Pd2Au2Cu [C2/m] by GGA-PBEsol => DOS near EF (about ±0.2 eV) 0.370 states/eV per atom
MnPt [P4/mmm] by r²SCAN => largest local magnetic moment (spin contribution) 4.115 μB [experimental value: ordered moment 4.3 μB (for Mn, atomically ordered)]
Hf2Zr2SiC2 [Cmcm] by GGA-PBEsol => DOS near EF (about ±0.4 eV) 0.458 states/eV per atom, Voigt–Reuss–Hill shear modulus 106.1 GPa, Young's modulus E in the Hill approximation 265.7 GPa, maximum zone-centre vibrational frequency of the computational cell 579.8 cm-1, enthalpy of mixing ΔH_mix from the Cmcm end members Zr4SiC2 and Hf4SiC2 17.55 meV per atom, VRH Poisson's ratio 0.252
Zn6TiZr5 [Cmmm] by BEEF-vdW (remark: doubtful: it includes the strain energy of another functional's geometry) => E_form -0.25 eV/atom